First-principles data

Crystal & Case & Functional & Remark & Initial-state In 1s binding-energy shift (relative to its element's mean in the defect-free film) [eV] & Initial-state In 1s binding-energy shift (relative to the same atom without the defect) [eV] \\
\hline
low-density non-crystalline InGaZnO$_{4}$ (mass density 4.75 g/cm³) & In atom (bonded to 5 O; 3.65 Å from the defect) at an O vacancy (charge 0; the missing O was bonded to 1 In, 1 Ga and 1 Zn; nearest metals In at 1.6 Å, Ga at 1.7 Å, Zn at 1.8 Å, In at 3.7 Å and Zn at 4.0 Å) & r²SCAN & not checked against measurements; a learned potential made the glass; with the core hole its sign may differ & -0.77 & 0.06 \\